half-Heusler LuNiSb in F-43m, at 12 GPa; PBEsol+DMFT; largest lasting moment of a d shell in the paramagnet: 0.000 μB; largest instantaneous moment of a d shell: 0.945 μB
WRuNi2 in I4/mmm; PBEsol+DMFT; largest lasting moment of a d shell in the paramagnet: 0.146 μB; largest instantaneous moment of a d shell: 1.500 μB; mass enhancement of the quasiparticles: 1.293
VPbO2 in R-3m; PBEsol+DMFT; largest lasting moment of a d shell in the paramagnet: 1.956 μB; largest instantaneous moment of a d shell: 2.164 μB
NbP2 in C2/m; PBEsol+DMFT; largest lasting moment of a d shell in the paramagnet: 0.053 μB; largest instantaneous moment of a d shell: 1.696 μB; mass enhancement of the quasiparticles: 1.045
RuSi in P4/nmm, on the lattice of PtSi; PBEsol+DMFT; largest lasting moment of a d shell in the paramagnet: 0.313 μB; largest instantaneous moment of a d shell: 1.490 μB; mass enhancement of the quasiparticles: 1.471
CaZr2Ni2 in I4/mmm; PBEsol+DMFT; largest lasting moment of a d shell in the paramagnet: 0.032 μB; largest instantaneous moment of a d shell: 1.040 μB; mass enhancement of the quasiparticles: 1.085
Ni3Sb in Pm-3m; PBEsol+DMFT; largest lasting moment of a d shell in the paramagnet: 0.093 μB; largest instantaneous moment of a d shell: 0.982 μB; mass enhancement of the quasiparticles: 1.489
ordered Hf0.75Ti0.25N in Pmmm; PBEsol+DMFT; largest lasting moment of a d shell in the paramagnet: 0.173 μB; largest instantaneous moment of a d shell: 1.465 μB; mass enhancement of the quasiparticles: 1.128
Cr2Fe in P-3m1, P = 2.5 GPa; PBEsol+DMFT; largest lasting moment of a d shell in the paramagnet: 1.454 μB; largest instantaneous moment of a d shell: 2.232 μB
Cu2VTeS3 in Cm, -0.75% biaxial strain parallel to (001); PBEsol+DMFT; largest lasting moment of a d shell in the paramagnet: 0.055 μB; largest instantaneous moment of a d shell: 1.762 μB; mass enhancement of the quasiparticles: 1.020
Fe2CoSn in F-43m; PBEsol+DMFT; largest lasting moment of a d shell in the paramagnet: 2.561 μB; largest instantaneous moment of a d shell: 2.757 μB
CoZn3Te4 in P-42m; PBEsol+DMFT; largest lasting moment of a d shell in the paramagnet: 2.793 μB; largest instantaneous moment of a d shell: 2.844 μB
Ru3Al5 in I4mm; PBEsol+DMFT; largest lasting moment of a d shell in the paramagnet: 0.108 μB; largest instantaneous moment of a d shell: 1.459 μB; mass enhancement of the quasiparticles: 1.119
TaWTi2Si4 in Pmm2; PBEsol+DMFT; largest lasting moment of a d shell in the paramagnet: 0.124 μB; largest instantaneous moment of a d shell: 1.653 μB; mass enhancement of the quasiparticles: 1.085
Sc2HfPd in P4/mmm, at the lattice parameters of Sc2HfCu; PBEsol+DMFT; largest lasting moment of a d shell in the paramagnet: 0.016 μB; largest instantaneous moment of a d shell: 0.743 μB; mass enhancement of the quasiparticles: 1.003
TiAg2In in P2/m, on the lattice of ZrAg2In; PBEsol+DMFT; largest lasting moment of a d shell in the paramagnet: 0.545 μB; largest instantaneous moment of a d shell: 1.773 μB; mass enhancement of the quasiparticles: 1.412
L12 MnPt3 in Pm-3m, -0.8% biaxial strain in the (110) plane; PBEsol+DMFT; largest lasting moment of a d shell in the paramagnet: 3.938 μB; largest instantaneous moment of a d shell: 4.047 μB
ZrTi2Pt3GeSi2 in Cm; PBEsol+DMFT; largest lasting moment of a d shell in the paramagnet: 0.060 μB; largest instantaneous moment of a d shell: 1.570 μB
WIrNiSi3 in Pmm2; PBEsol+DMFT; largest lasting moment of a d shell in the paramagnet: 0.039 μB; largest instantaneous moment of a d shell: 1.030 μB; mass enhancement of the quasiparticles: 1.039
CdFeSn in P4/nmm; PBEsol+DMFT; largest lasting moment of a d shell in the paramagnet: 1.893 μB; largest instantaneous moment of a d shell: 2.341 μB; mass enhancement of the quasiparticles: 4.208
TaZrVN3 in P3, on the lattice of TaNbVN3; PBEsol+DMFT; largest lasting moment of a d shell in the paramagnet: 0.165 μB; largest instantaneous moment of a d shell: 1.709 μB; mass enhancement of the quasiparticles: 1.133
CaNi3Al2 in P6/mmm, P = 8 GPa; PBEsol+DMFT; largest lasting moment of a d shell in the paramagnet: 0.000 μB; largest instantaneous moment of a d shell: 0.932 μB; mass enhancement of the quasiparticles: 1.142
CrIrTe in Cmcm, +3.6% [010]/[001] shear strain; PBEsol+DMFT; largest lasting moment of a d shell in the paramagnet: 0.247 μB; largest instantaneous moment of a d shell: 2.005 μB; mass enhancement of the quasiparticles: 1.248
1T-PdSe2 in P-3m1; PBEsol+DMFT; largest lasting moment of a d shell in the paramagnet: 0.020 μB; largest instantaneous moment of a d shell: 0.952 μB; mass enhancement of the quasiparticles: 1.033
CoNi7 in Fm-3m, at the lattice parameters of CoIr7; PBEsol+DMFT; largest lasting moment of a d shell in the paramagnet: 1.883 μB; largest instantaneous moment of a d shell: 1.993 μB
NbCu3 in P63/mmc; PBEsol+DMFT; largest lasting moment of a d shell in the paramagnet: 0.365 μB; largest instantaneous moment of a d shell: 1.836 μB; mass enhancement of the quasiparticles: 1.185
α-Ti; PBEsol+DMFT; largest lasting moment of a d shell in the paramagnet: 0.131 μB; largest instantaneous moment of a d shell: 1.679 μB; mass enhancement of the quasiparticles: 1.212
Cu2NiPbO4 in P2/m; PBEsol+DMFT (remark: not the ground state); largest lasting moment of a d shell in the paramagnet: 1.872 μB; largest instantaneous moment of a d shell: 1.913 μB
ZrTi3Te8 in R-3m, -0.5% uniaxial strain along [1-100]; PBEsol+DMFT; largest lasting moment of a d shell in the paramagnet: 0.127 μB; largest instantaneous moment of a d shell: 1.535 μB; mass enhancement of the quasiparticles: 1.132
NbPt3 in Pm-3m, +0.5% biaxial strain in the (001) plane; PBEsol+DMFT; largest lasting moment of a d shell in the paramagnet: 0.373 μB; largest instantaneous moment of a d shell: 1.742 μB; mass enhancement of the quasiparticles: 1.177
Y2RuNiZn in Imm2; PBEsol+DMFT; largest lasting moment of a d shell in the paramagnet: 0.072 μB; largest instantaneous moment of a d shell: 1.446 μB; mass enhancement of the quasiparticles: 1.128
Nb2O3 in C2/c; PBEsol+DMFT; largest lasting moment of a d shell in the paramagnet: 0.031 μB; largest instantaneous moment of a d shell: 1.507 μB; mass enhancement of the quasiparticles: 1.101